[SevenNet-l3i5 (machine-learned potential)] UFe2Si2 (I4/mmm), +0.75% biaxial strain in the (001) plane (remark: without LO-TO splitting): top optical phonon = 408 cm⁻¹
[HSE06 hybrid DFT] CsKInBi (R3m), at 2 GPa: calculated band gap = 0.76 eV
[EAM (force field)] orthorhombic Pd₃Au (Cmmm): shear modulus (Hill average) = 41.12 GPa, Young's modulus (Hill average) = 114.7 GPa, Poisson's ratio (Hill average) = 0.395, longitudinal speed of sound in a polycrystal = 4.111 km/s, transverse speed of sound in a polycrystal = 1.712 km/s, elastic Debye temperature = 232.4 K
[DFT (PBEsol)] tetragonal FePt₃ (I4/mmm), biaxially strained by +1.5% in the (001) plane: mean in-plane stress, positive in tension = 4.074 GPa
[PBEsol+DMFT] tetragonal InRhCo₂C (P4/mmm), constrained to the MgRhCo₂C lattice: calculated band gap = 0.00 eV
[PET-MAD-S 1.6 (machine-learned potential)] tetragonal SnSiP₂ (I4̄2d) (remark: without LO-TO splitting): top optical phonon = 484 cm⁻¹
[vdW-DF] trigonal BaRhO₆Cl (P312): energy of formation = -0.77 eV per atom
[rev-vdW-DF2] monoclinic Mo₂SSe₃ (Cm), 0.5 GPa: volume = 20.2 Å³ per atom